Q: What does HSE06 ΔSCF on r2SCAN+rVV10 geometries give for a C atom (in C4H11O2Si; bonded to 2 H, C and Si) of the adsorbed product of the step O-Si(nPr)(OMe)2* + H2O → O-Si(nPr)(OH)(OMe)* + MeOH (earlier: Si(nPr)(OMe)3 binds at O-H and loses OMe as MeOH) on a-SiO₂ with OH coverage of 4.1 nm⁻² (coverage 0.69 × 10¹⁴ cm⁻²) (remark: its lab check passed, but had no case like this; one small patch, and a learned potential made the glass; the surface is metastable, as it has a lower form; the product may have lower forms)?
A: The C 1s XPS peak position on a binding-energy scale zeroed at the adsorbate-free surface's vacuum level and calibrated with one measured line is 289.69 eV.

Q: What does r2SCAN ΔSCF on r2SCAN+rVV10 geometries give for a C atom (bonded to H, C and S; one of 2 alike) of intact adsorbed thiophene on (110) surface of molybdenum with a 2×1 superstructure of oxygen in threefold hollows at half-monolayer coverage (coverage 0.89 × 10¹⁴ cm⁻²) (remark: its lab check passed, but had no case like this)?
A: The binding energy of the C 1s photoemission line (zero at the Fermi level, calibrated using one measured line) is 284.49 eV.

Q: What does PBEsol ΔSCF on r2SCAN+rVV10 geometries give for a C atom (bonded to 2 H and 2 C; 0.3 Å above the adsorbate-free surface's top heavy atom) of intact adsorbed BuSH on a-HfO₂ with OH coverage of 6.7 nm⁻² (coverage 0.84 × 10¹⁴ cm⁻²) (remark: its lab check passed, but had no case like this; one small patch, and a learned potential made the glass)?
A: The C 1s XPS peak position on a binding-energy scale zeroed at the adsorbate-free surface's vacuum level and calibrated with one measured line is 289.71 eV.

Q: What does RPBE ΔSCF on r2SCAN+rVV10 geometries give for a C atom (in C10H31N5Ta, which has no bond to the surface; bonded to 3 H and N; one of 10 alike) of reacted Ta(NMe2)5 (turned into C10H31N5Ta (with H from the slab, with no bond to the surface)) on Ru(0001), with a full layer of H in fcc hollows (coverage 0.99 per nm²) (remark: its lab check passed, but had no case like this; other products may be lower; the hole is probably overscreened in this small cell; a charge-transfer final state, so the main line may lie higher)?
A: The binding energy of the C 1s photoemission line (zero at the Fermi level, calibrated using one measured line) is 286.58 eV.

Task: estimate the HSE06 ΔSCF on r2SCAN+rVV10 geometries result for a C atom (in CH3Cl2Si; bonded to 3 H and Si) of reacted SiMeCl3 (split into CH3Cl2Si (on Al and O) and Cl (on Al)) on bare, unpassivated (0001) surface of the α polymorph of Al₂O₃ (coverage 0.73 × 10¹⁴ cm⁻²) (remark: its lab check passed, but had no case like this; other products may be lower).
Answer: C 1s XPS peak position on a binding-energy scale zeroed at the adsorbate-free surface's vacuum level and calibrated with one measured line 289.03 eV

Task: estimate the PBEsol ΔSCF on r2SCAN+rVV10 geometries result for a C atom (in C2H5Zn; bonded to 2 H, C and Zn) of reacted ZnEt2 (split into C2H5Zn (on Ru) and C2H5 (on Ru)) on bare RuAl(110) (coverage 1.00 per nm²) (remark: its lab check passed, but had no case like this; other products may be lower).
Answer: binding energy of the C 1s photoemission line (zero at the Fermi level, calibrated using one measured line) 283.33 eV

Task: estimate the r2SCAN ΔSCF on r2SCAN+rVV10 geometries result for a C atom (in C8H25HfN4; bonded to 3 H and N; C-N 1.44 Å; one of 6 alike) of reacted Hf(NMe2)4 (turned into C8H25HfN4 (with H from the slab, on O)) on β-Si3N4(0001) with 6.0 OH and 6.0 NH per nm² (coverage 0.67 per nm²) (remark: its lab check passed, but had no case like this; the surface is metastable, as it has a lower form; other products may be lower).
Answer: C 1s XPS peak position on a binding-energy scale zeroed at the adsorbate-free surface's vacuum level and calibrated with one measured line 290.69 eV